Computed values

K3TlNbO3F3 (I4mm) was studied in r2SCAN+rVV10, where its formation energy equals -2.68 eV/atom.

Within r2SCAN+rVV10, Ba5(BO3)3Br (P63) is found to have a formation energy of -2.97 eV/atom.